Computed values

Within PET-OMat-S (machine-learned potential), a (0 0 1)-oriented Br3HgRb surface [No. 12] (thickness t = 10.2 Å) is found to have a surface formation energy of 0.0 J/m².
Iodine on the selenium site (I_Se) (next to 2 Mg) in BaCa2MgSe4 [No. 63] (12.5% I doping) was studied in WC (remark: doubtful), where its total spin magnetic moment of the cell equals 0.001 Bohr magnetons and its maximum local spin moment equals 0.000 Bohr magnetons.
Br2CuFeI2 [No. 1] was studied in PBEsol, where its calculated widest band gap in the vicinity of the Fermi level equals 0.444 eV and its calculated energy gap between occupied and unoccupied states equals 0.444 eV.
Within SOGGA11, W2V2S7Se [P1] is found to have a near-Fermi-level density of states (DOS, window half-width ≈ 0.4 eV) of 0.336 states/eV per atom, a spin polarization around the Fermi energy of -18.03 % and a maximum local spin moment of 0.703 Bohr magnetons.
Within r²SCAN+SOC, the (100) surface of Pd4AuSn [C2/m] (16.7 Å film) (remark: doubtful: it includes the strain energy of another functional's geometry) is found to have a surface formation energy of 1.5 J/m².
When ZnS (sphalerite, F-43m) is measured, the band gap is 3.6 eV (at Γ). Within optB86b-vdW, ZnS [P3m1] is found to have a calculated widest band gap in the vicinity of the Fermi level of 2.114 eV and a calculated energy gap between occupied and unoccupied states of 2.114 eV.
Within r²SCAN, a (1 0 0) slab of YNiO3 (yttrium nickelate) [No. 62] (thickness t = 5.5 Å) is found to have a surface formation energy of 1.4 J/m².
A film with its surfaces parallel to the (010) planes of ordered Mg0.5Hg0.5S (≈9-Å-thick layer, indices in the ordered crystal's lattice basis) was studied in HISS+SOC, where its calculated lowest direct bandgap equals 2.729 eV.
Within PBEsol, GeNi4Zn3 [No. 69] is found to have a near-Fermi-level density of states (DOS, window half-width ≈ 0.4 eV) of 0.478 states/eV per atom.
a (1 0 0)-oriented BaInSb surface [No. 62] (thickness t = 8.2 Å) was studied in r²SCAN, where its mean nearest-neighbour (NN) spacing equals 3.003 Å, its extent of the slab's atomic coordinates along the surface normal equals 6.945 Å and its shortest interatomic distance d_min equals 2.744 Å.
Within HSE06, a neutral yttrium-site vacancy (V_Y) (next to 5 Se and 1 Zn) in Se3Y4Zn [No. 139] (32-atom supercell, elemental reference states) (remark: doubtful: it includes the strain energy of another functional's geometry) is found to have a formation enthalpy of 2.1 eV.
Within r²SCAN+D3(BJ), BiO4Y [No. 15] is found to have a hole conductivity effective mass (directional harmonic mean) of 3.153 m_0.
Within WC, a neutral potassium-site vacancy (V_K) (site 2 of 2) in BiCl6InK2 [No. 146] (30-atom supercell) (remark: doubtful: the moment doesn't fit the electron count, so bands are partly filled on this k-mesh) is found to have a calculated widest band gap in the vicinity of the Fermi level of 1.064 eV and a calculated energy gap between occupied and unoccupied states of 0.000 eV.
Lutetium on the barium site (Lu_Ba) in BaCaNi2Si2 [No. 99] (substituted fraction x = 1/4) was studied in HSE06, where its energy of substitution equals -0.3 eV.
A neutral bismuth antisite on the gallium site (Bi_Ga) in BiGaSnTe [No. 160] (28-atom supercell) was studied in rMS-RPBEl, where its near-Fermi-level density of states (DOS, window half-width ≈ 0.4 eV) equals 0.112 states/eV per atom.
TiAl3-type Pd3In [I4/mmm] was studied in SG4, where its near-Fermi-level density of states (DOS, window half-width ≈ 0.4 eV) equals 0.603 states/eV per atom.